Compound & Symmetry & Theory & Result \\
\hline
Ni6V2Mo2O17 & R32 & r2SCAN+U+rVV10 & average volume per atom 11.1 Å³ per atom \\
CaLu$_{2}$O$_{4}$ & P4$_{1}$22, No. 91 & HSE06 & computed energy gap 5.56 eV \\